First-principles data

* hexagonal Ni3GaTe2 (P63/mmc): HSE06+D3(BJ) D(E) averaged from about 0.4 eV below to about 0.4 eV above EF 0.425 states/eV per atom
* cubic VRh3 (Pm-3m), (311) face, d_slab = 6.8 Å: r2SCAN work function 4.46 eV
* VCr8 (I4/mmm), (110) surface, 12.0 Å film: HSE06 computed E_gap 0.00 eV
* orthorhombic InGa3P2As2 (Pmm2), neutral V(As) center (next to 4 Ga), 32 atoms per supercell: PBEsol (remark: doubtful) total spin magnetic moment of the cell 0.406 μ_B, highest spin magnetic moment among all atomic sites 0.051 μ_B
* rhombohedral Ti3Nb2Al2 (R-3m), neutral V(Nb) center, 28-atom cell, chemical potentials of the pure elements: PET-MAD-S 1.6 (machine-learned potential) formation energy E_f 2.27 eV
* Au2CdO4 (I41/a): HSE06 density 10.57 g/cm³, mean nearest-neighbor separation 2.049 angstrom, cell parameter a 5.958 angstrom, unit-cell parameter c 10.10 angstrom, average distance between Au and its 4 nearest neighbours 1.994 angstrom
* hexagonal Nb4InC2Bi (P-6m2), (11-20) face, d_slab = 8.1 Å: HSE06 work function 3.90 eV
* rhombohedral Hf3ZrC2N2 (R3m), (11-20) face, d_slab = 4.8 Å: HISS computed E_gap 0.00 eV